Within HSE06 ΔSCF on r²SCAN+rVV10 geometries, a C atom (bonded to 3 H, and to Al of the surface) of intact adsorbed GaMe3 on clean amorphous Al₂O₃ (surface coverage 0.90 nm⁻²) (remark: not checked against measurements; one small patch, and a learned potential made the glass; partly dissociated, with a bond stretched by over 18%; at best metastable, as a reacted form is lower) is found to have a C 1s CLS (ref.: C bonded to 3 H and Ga in GaMe3 gas) of 0.15 eV.

Within r²SCAN ΔSCF on r²SCAN+rVV10 geometries, a C atom (in C8H10O2Ru; bonded to 3 H and C; one of 2 alike) of the adsorbed product of the step Ru(dmbd)(CO)3 → Ru(dmbd)(CO)2* + CO (dmbd = 2,3-dimethylbutadiene) on hydroxylated monoclinic HfO2(-111), with 2.3 terminal OH and 2.3 bridging OH per nm² (coverage 0.76 per nm²) (remark: not checked against measurements; the product may have lower forms) is found to have a core-level C 1s binding-energy shift (relative to C bonded to 3 H and C in gaseous Ru(dmbd)(CO)3) of -1.15 eV, an initial-state part of the C 1s shift (relative to C bonded to 3 H and C in gaseous Ru(dmbd)(CO)3) of -0.13 eV and a final-state (screening) part of the C 1s shift (relative to C bonded to 3 H and C in gaseous Ru(dmbd)(CO)3) of -1.02 eV.

A C atom (in a molecule with no bond to the surface; bonded to 2 H, O and C; one of 3 alike) of intact adsorbed (3-aminopropyl)triethoxysilane on a-SiO₂ with CH₃ bonded to surface Si at 4.1 groups/nm² (surface coverage 0.69 nm⁻²) was studied in r²SCAN ΔSCF on r²SCAN+rVV10 geometries (remark: not checked against measurements; one small patch, and a learned potential made the glass), where its core-level C 1s binding-energy shift (relative to C bonded to 2 H, O and C in gaseous APTES) equals -0.30 eV and its initial-state part of the C 1s shift (relative to C bonded to 2 H, O and C in gaseous APTES) equals 0.24 eV.